DFT results

amorphous SiO2 with 4.1 OH per nm², reaction [C2F3O2]* + Mo(CO)6 → [C2F3O2]Mo(CO)5* + CO at a full inhibitor layer of CF3COOH (bound by CF3COOH + OH* → C2O2F3* + H2O; 3.4 per nm²), less one molecule per cell,, 1.45 nm² cell, gas at 10 Pa by transition-state theory on r2SCAN+rVV10 (remark: not checked against measurements; an unconfirmed saddle; one patch of a glass that a learned potential made; the separated products may be too high; the slab has a lower form; with estimated vibrations) -> log10 of the net rate per site in s⁻¹ at 150 °C, for this reaction in the absence of competing ones -10.5, log10 of the net rate per site in s⁻¹ at 250 °C, for this reaction in the absence of competing ones -8.4, log10 of the net rate per site in s⁻¹ at 350 °C, for this reaction in the absence of competing ones -7.0
a-Si₃N₄ surface bearing 4.3 NH₂ groups and 4.3 NH groups per nm², reaction N-H* + Ti(NMe2)4 → N-Ti(NMe2)3* + HNMe2 (Ti(NMe2)4 = tetrakis(dimethylamido)titanium), 1.16 nm² cell, gas at 10 Pa by transition-state theory on HSE06-D3(BJ)//r2SCAN+rVV10 (remark: r2SCAN+rVV10 missed its lab check on sticking probabilities; its edge-sharing tetrahedra may be unusually reactive; one patch of a glass that a learned potential made; the slab has a lower form) -> log10 of the net rate per site in s⁻¹ at 150 °C, for this reaction in the absence of competing ones 1.8, log10 of the net rate per site in s⁻¹ at 250 °C, for this reaction in the absence of competing ones 0.7, log10 of the net rate per site in s⁻¹ at 350 °C, for this reaction in the absence of competing ones -0.1, log10 of the net rate per site in s⁻¹ at 450 °C, for this reaction in the absence of competing ones -0.6
amorphous Al2O3 with 7.2 OH per nm², reaction O-[C3H7Cl2Si]* + MoO2Cl2 → O-MoOCl2(O[C3H7Cl2Si])* at a full inhibitor layer of trichloro(propyl)silane (bound by Si(nPr)Cl3 + H* → SiC3H7Cl2* + HCl; 2.7 per nm²), less one molecule per cell,, 1.11 nm² cell, gas at 10 Pa by transition-state theory on optB88-vdW//r2SCAN+rVV10 (remark: not checked against measurements; from a constrained structure, not a true saddle; one patch of a glass that a learned potential made; the product can fall back, so it assumes a further step that takes 1 s; the slab has a lower form; with estimated vibrations) -> log10 of the net rate per site in s⁻¹ at 250 °C, for this reaction in the absence of competing ones -4.9, log10 of the net rate per site in s⁻¹ at 400 °C, for this reaction in the absence of competing ones -7.1, log10 of the net rate per site in s⁻¹ at 550 °C, for this reaction in the absence of competing ones -8.4
bare W(110), reaction [C4H10O3P]H* + HfCp(NMe2)3 → [C4H10O3P]Hf(C5H5)(NMe2)2* + HNMe2 (HfCp(NMe2)3 = (cyclopentadienyl)tris(dimethylamido)hafnium) at a full inhibitor layer of butylphosphonic acid (bound by BuPO3H2 → PC4H10O3* + ½ H2; 5.4 per nm²), 1.48 nm² cell, gas at 10 Pa by transition-state theory on r2SCAN+rVV10 (remark: not checked against measurements; from a constrained structure, not a true saddle; the final products' energy is unknown; with estimated vibrations) -> log10 of the net rate per site in s⁻¹ at 150 °C, for this reaction in the absence of competing ones -71.3, log10 of the net rate per site in s⁻¹ at 250 °C, for this reaction in the absence of competing ones -59.0, log10 of the net rate per site in s⁻¹ at 350 °C, for this reaction in the absence of competing ones -50.7
amorphous Ta₂O₅ with 4.7 OH per 100 Å² of surface, reaction [C4H9S]* + Hf(NMe2)4 → NMe2* + [C4H9S]Hf(NMe2)3 (Hf(NMe2)4 = tetrakis(dimethylamido)hafnium) at a full inhibitor layer of butanethiol (bound by BuSH + OH* → C4H9S* + H2O; 3.1 per nm²), 1.27 nm² cell, gas at 10 Pa by transition-state theory on r2SCAN+rVV10 (remark: not checked against measurements; no saddle was found; one patch of a glass that a learned potential made; the adsorbed product is only the whole precursor, with a bridging ligand; the products lie above the transition state; the slab has a lower form; with estimated vibrations) -> log10 of the net rate per site in s⁻¹ at 150 °C, for this reaction in the absence of competing ones 4.1, log10 of the net rate per site in s⁻¹ at 250 °C, for this reaction in the absence of competing ones 4.0, log10 of the net rate per site in s⁻¹ at 350 °C, for this reaction in the absence of competing ones 3.9
clean Ru(0001), reaction Ru(tmm)(CO)3 → Ru(tmm)(CO)2* + CO* (Ru(tmm)(CO)3 = tricarbonyl(trimethylenemethane)ruthenium) at a full inhibitor layer of butylphosphonic acid (bound by BuPO3H2 → PC4H10O3* + ½ H2; 5.7 per nm²), 1.57 nm² cell, gas at 10 Pa by transition-state theory on r2SCAN+rVV10 (remark: not checked against measurements; a structure isn't fully relaxed; a surface atom is drawn up, over an unknown barrier; from a constrained structure, not a true saddle; other bonds change too; the final products' energy is unknown; the reference layer relaxed to a lower form; with estimated vibrations) -> log10 of the net rate per site in s⁻¹ at 150 °C, for this reaction in the absence of competing ones -70.3, log10 of the net rate per site in s⁻¹ at 250 °C, for this reaction in the absence of competing ones -57.1, log10 of the net rate per site in s⁻¹ at 350 °C, for this reaction in the absence of competing ones -48.1
clean Mo(110), reaction Mo(NMe2)4 → C8H23MoN4* + H* (by C-H scission; Mo(NMe2)4 = tetrakis(dimethylamido)molybdenum) at a full inhibitor layer of bis(dimethylamino)dimethylsilane (bound by SiMe2(NMe2)2 → SiC6H17N2* + ½ H2; 2.0 per nm²), 1.54 nm² cell, gas at 10 Pa by transition-state theory on optB88-vdW//r2SCAN+rVV10 (remark: not checked against measurements; a product has no bond to the surface, and might desorb; assumes that the H is carried off; its electronic state is in doubt; the inhibitors move aside, over an unknown barrier; with estimated vibrations) -> log10 of the net rate per site in s⁻¹ at 150 °C, for this reaction in the absence of competing ones -15.4, log10 of the net rate per site in s⁻¹ at 250 °C, for this reaction in the absence of competing ones -13.4, log10 of the net rate per site in s⁻¹ at 350 °C, for this reaction in the absence of competing ones -12.1
hydroxylated m-ZrO₂(-111) surface (4.5 bridging OH/nm²), reaction O-H* + HfCl4 → O-HfCl3* + HCl at a full inhibitor layer of trimethoxy(propyl)silane (bound by Si(nPr)(OMe)3 + H* → SiC5H13O2* + CH4O; 2.3 per nm²), 1.33 nm² cell, gas at 10 Pa by transition-state theory on rev-vdW-DF2//r2SCAN+rVV10 (remark: not checked against measurements; other bonds change too; with estimated vibrations) -> log10 of the net rate per site in s⁻¹ at 150 °C, for this reaction in the absence of competing ones -13.5, log10 of the net rate per site in s⁻¹ at 250 °C, for this reaction in the absence of competing ones -11.1, log10 of the net rate per site in s⁻¹ at 350 °C, for this reaction in the absence of competing ones -9.5
amorphous HfO₂ with 6.7 OH per 100 Å² of surface, reaction O-[C5H13O2Si]* + Ru(EtCp)2 → O-Ru(EtCp)* + [C5H13O2Si]EtCp* (Ru(EtCp)2 = bis(ethylcyclopentadienyl)ruthenium) at a full inhibitor layer of trimethoxy(propyl)silane (bound by Si(nPr)(OMe)3 + H* → SiC5H13O2* + CH4O; 2.5 per nm²), less one molecule per cell,, 1.19 nm² cell, gas at 10 Pa by transition-state theory on r2SCAN+rVV10 (remark: not checked against measurements; from a constrained structure, not a true saddle; one patch of a glass that a learned potential made; the final products' energy is unknown; with estimated vibrations) -> log10 of the net rate per site in s⁻¹ at 150 °C, for this reaction in the absence of competing ones -58.8, log10 of the net rate per site in s⁻¹ at 250 °C, for this reaction in the absence of competing ones -48.0, log10 of the net rate per site in s⁻¹ at 350 °C, for this reaction in the absence of competing ones -40.6
bare Co(0001), reaction HfCl4 → HfCl3* + Cl* at a full inhibitor layer of ethanol (bound by EtOH → C2H5O* + ½ H2; 5.4 per nm²), less one molecule per cell,, 1.47 nm² cell, gas at 10 Pa by transition-state theory on r2SCAN+rVV10 (remark: not checked against measurements; from a constrained structure, not a true saddle; the inhibitors move aside, over an unknown barrier; the product can fall back, so it assumes a further step that takes 1 s; the reference layer relaxed to a lower form; the top may be a constrained point on the way into the layer; with estimated vibrations) -> log10 of the net rate per site in s⁻¹ at 150 °C, for this reaction in the absence of competing ones -0.8, log10 of the net rate per site in s⁻¹ at 250 °C, for this reaction in the absence of competing ones -0.5, log10 of the net rate per site in s⁻¹ at 350 °C, for this reaction in the absence of competing ones -0.8
clean Cu(111), reaction Ru(tmm)(CO)3 → Ru(tmm)(CO)2* + CO* (Ru(tmm)(CO)3 = tricarbonyl(trimethylenemethane)ruthenium) at a full inhibitor layer of CF3COOH (bound by CF3COOH → C2O2F3* + ½ H2; 6.1 per nm²), less one molecule per cell,, 1.48 nm² cell, gas at 10 Pa by transition-state theory on r2SCAN+rVV10 (remark: not checked against measurements; a surface atom is drawn up, over an unknown barrier; an unconfirmed saddle; the inhibitors move aside, over an unknown barrier; the product can fall back, so it assumes a further step that takes 1 s; with estimated vibrations) -> log10 of the net rate per site in s⁻¹ at 150 °C, for this reaction in the absence of competing ones -24.9, log10 of the net rate per site in s⁻¹ at 250 °C, for this reaction in the absence of competing ones -22.6, log10 of the net rate per site in s⁻¹ at 350 °C, for this reaction in the absence of competing ones -21.1